Simulation summary

* HgZn3Te4 (I-42m), neutral Te vacancy: r2SCAN+rVV10 vacancy-induced change in total magnetic moment 0.00 Bohr magnetons
* MgNiSiO4 (Pnma), neutral Ni vacancy: r2SCAN+U vacancy-induced change in total magnetic moment 4 Bohr magnetons